First-principles data

Compound, Space group, System, Theory, Remark, Result
hexagonal WMo3S8, "P63/mmc, hexagonal", -, PET-OMat-S+D3(BJ) (machine-learned potential), -, V/N 17.5 Å3/atom
monoclinic Be2NiAgAl2, "Pm, monoclinic", at p = 12 GPa, PBE, -, D_calc 5.436 g cm⁻³; mean NN distance 2.220 Å; Ag-site bond length averaged over the 9 nearest neighbours 2.590 Å
SrVP2, I4/mmm, -, PBE, doubtful: it includes the strain energy of another functional's geometry, formation energy from the elements -0.79 eV per atom
K2CaC2O6, R-3m, -, HSE06@PBE, -, calculated energy gap 6.15 eV